DFT results

Q: What does r2SCAN meta-GGA give for the (110) surface of Mg<sub>2</sub>RhAu (No. 123) (11.4 Å film)?
A: The mean NN distance is 2.689 Å, the film thickness (nucleus to nucleus) is 9.212 Å and the minimum nearest-neighbour distance is 2.599 Å.

Q: What does HSE06+D3 give for a 2D sheet of Sc<sub>2</sub>S<sub>2</sub>BrI (No. 25) (1 layer)?
A: The mean NN distance is 2.628 Å, the thickness between the outermost atoms is 6.082 Å, the unit cell dimension a is 3.828 Å and the lattice constant b is 5.065 Å.

Q: What does r2SCAN meta-GGA give for the (10-10) surface of MgSc<sub>2</sub>B<sub>6</sub> (No. 191) (9.3 Å film)?
A: The mean NN distance is 1.958 Å, the film thickness (nucleus to nucleus) is 7.986 Å and the minimum nearest-neighbour distance is 1.594 Å.

Task: estimate the HSE06 hybrid DFT result for the (010) surface of K2HgCl4 (C2/m) (8.3 Å film).
Answer: mean NN distance 2.679 Å, film thickness (nucleus to nucleus) 8.628 Å and minimum nearest-neighbour distance 2.432 Å

Task: estimate the DFT (PBEsol) result for the (110) surface of CoPd<sub>2</sub>Al<sub>3</sub> (No. 123) (4.1 Å film).
Answer: mean NN distance 2.517 Å, film thickness (nucleus to nucleus) 2.087 Å and minimum nearest-neighbour distance 2.437 Å

Q: What does DFT (PBEsol) give for a thin film exposing the (10-10) face of Zr<sub>3</sub>RhCo<sub>2</sub>Ga<sub>3</sub> (about 12 Å thick (on the ordered crystal's own axes), with Ni for the outermost Co)?
A: The mean NN distance is 2.542 Å, the thickness between the outermost atoms is 10.43 Å and the nearest-neighbour separation between a substitutional atom and the host film is 2.462 Å.

Task: estimate the r2SCAN meta-GGA result for the (100) surface of YCo<sub>2</sub>Si<sub>2</sub> (No. 139) (5.7 Å film).
Answer: mean NN distance 2.363 Å, film thickness (nucleus to nucleus) 3.977 Å and minimum nearest-neighbour distance 2.180 Å

Q: What does HSE06 hybrid DFT give for the (11-20) surface of lanthanum scandate (LaScO<sub>3</sub>) (No. 187) (8.9 Å film)?
A: The mean NN distance is 2.111 Å, the film thickness (nucleus to nucleus) is 8.549 Å and the minimum nearest-neighbour distance is 1.895 Å.